Compound	System	Theory	Remark	Zero-point shift in the energy of the molecular precursor state at the bond (free gas and empty glass as reference) [eV]	ΔZPE of reaction (vs. free molecule + bare glass) [eV]
a-SiOₓ (x = 1.5, Si44O66 model)	reaction Si-O + NH3 → Si-NH2 + H-O of one molecule with one Si-O bond, a single typical 1.61 Å bond between the attacked Si (bound to 4 O) and the leaving O (bound to 2 Si, bond angle 165°)	r2SCAN+rVV10	the glass is a bond-switching model; other bonds change too	0.14	0.14
amorphous InGaZnO4	reaction Ga-O + NH3 → Ga-NH2 + H-O of one molecule with one Ga-O bond, at one 1.91 Å bond picked for a low transition state, with the attacked Ga bonded to 5 O, and the leaving O to 2 Ga and 1 In at angles of 104° and 105° to the bond	r2SCAN+rVV10	a learned potential made the glass; other bonds change too	0.15	0.11
BSG (Si30B8O72, B:Si = 4:15)	reaction Si-O + HCl → Si-Cl + H-O of one molecule with one Si-O bond, one site selected for low TS energy, d(Si–O) = 1.62 Å, ∠Si–O–B = 136°, attacked Si with 4 O neighbors, leaving O with 1 B and 1 Si	r2SCAN+rVV10	the glass is a bond-switching model	0.05	0.15